Computed values

Q: What does HISS give for CuHg$_{2}$InSe$_{4}$ in I$\bar{4}$ (ε$_{biax}$ = -0.5% in the (001) plane)?
A: The calculated bandgap energy is 0.73 eV.

Task: estimate the HSE12 result for ZnMoN2 in P63/mmc (-0.5% biaxial strain in the (0001) plane).
Answer: calculated smallest valence-to-conduction band gap at the same k-point 2.662 eV

Q: What does r2SCAN+rVV10 give for K$_{2}$YCoO$_{4}$ in Pm (remark: doubtful: the gap is so narrow that the bands may be inverted)?
A: The direction-averaged hole mass m$_{h}$ (harmonic mean) is 5.061 m₀.

Task: estimate the rVV10 result for GaAlSe2 in P-6m2.
Answer: B$_{0}$ 32 GPa

Task: estimate the DD-RSH-CAM result for Ba$_{2}$NF in R$\bar{3}$m (P = 8 GPa).
Answer: calculated bandgap energy 2.24 eV

Q: What does HSE06 give for MnCo2Sn in Fm-3m (-3% biaxial strain in the (001) plane)?
A: The density of states N(E) averaged over approximately E$_{F}$ ± 0.2 eV is 0.635 states/eV per atom, the DOS spin polarization near E$_{F}$ is -63.36 % and the largest atomic spin magnetic moment is 4.051 μ_B.
As measured, unstrained MnCo2Sn (L2_1, Fm-3m) has an ordered moment of 3.6 μB (for Mn).

Q: What does r²SCAN give for TaWAl$_{2}$ in Pm?
A: The density of states N(E) averaged over approximately E$_{F}$ ± 0.2 eV is 0.368 states/eV per atom, the average v$_{F}$ is 5.566 10⁵ m/s, the Hill-averaged shear modulus G$_{H}$ is 85.48 GPa, the E$_{VRH}$ is 222.1 GPa, the direction-averaged Drude plasma frequency is 4.663 eV and the direction-averaged ρλ is 14.57 10⁻¹⁶ Ω m².

Task: estimate the HSE06 result for YNiCdSi$_{2}$ in I$\bar{4}$m2.
Answer: cell volume per atom 17.2 A^3/atom